## ordered In0.25Ga0.75As0.5Sb0.5 (R3m)
r²SCAN results
lowest zone-centre optic mode frequency (negative when imaginary): 32.65 cm⁻¹

## AgAlZr6 (P4/mmm)
PET-OMat-S (machine-learned potential) results
lowest zone-centre optic mode frequency (negative when imaginary): 83.58 cm⁻¹

## K2SnTe4Zn2 (C2/m)
PET-MAD-S 1.6 (machine-learned potential) results
lowest zone-centre optic mode frequency (negative when imaginary): 42.74 cm⁻¹

## CuNb2Ru (Fm-3m)
PET-OMat-S (machine-learned potential) results
lowest zone-centre optic mode frequency (negative when imaginary): 91.43 cm⁻¹

## Ca2La2CuAgP4 (Cm)
MACE-MPA-0 (machine-learned potential) results
lowest zone-centre optic mode frequency (negative when imaginary): 65.45 cm⁻¹

## Sb2AsS2 (C2/m)
r2SCAN+D3(BJ) results
lowest zone-centre optic mode frequency (negative when imaginary): 25.98 cm⁻¹

## B2 iron monosilicide, +2% biaxial strain in the (111) plane, other dimensions held
PBEsol results
lowest zone-centre optic mode frequency (negative when imaginary): 276.9 cm⁻¹

## GaGeMg2 (R3m)
PET-OMat-S (machine-learned potential) results
lowest zone-centre optic mode frequency (negative when imaginary): 97.97 cm⁻¹